Compound	Symmetry	Case	Method	Cell parameter a [Å]	Lattice constant c [Å]	Mean dopant-site bond length (CN = 4) [Å]	Change in average atomic volume [%]
manganese palladium telluride (MnPdTe)	No. 160	vanadium incorporated on the Mn sublattice, substituted fraction x = 1/8	DFT (PBEsol)	4.404	10.75	2.746	0.080